Calculated properties

[DFT (r2SCAN)] hexagonal Li2Ni12P7 [P-6]: shear modulus = 51.4 GPa, E-modulus = 140 GPa, Poisson's ratio (μ) = 0.36, crystal density = 6.39 g/cm³, bulk modulus −V(∂P/∂V) = 167 GPa, universal anisotropy factor AU = 0.36
[hybrid DFT (HSE06)] cubic NaAg7Cl12 [Im-3]: computed energy band gap = 0.00 eV
[r2SCAN+U] tetragonal BaYNiO4 [I4mm]: volume-normalized absorption cross section of a small nanosphere in water (400–700 nm) = 8.9 μm²/μm³, volume-normalized absorption cross section of a small nanosphere in water (700–1350 nm) = 15 μm²/μm³
[r2SCAN+rVV10 shifted to the HSE06 gap] tetragonal Ba2TeF2 [I4/mmm]: no(589 nm) = 2.20, refractive index for 589 nm light polarised parallel to the c-axis = 2.09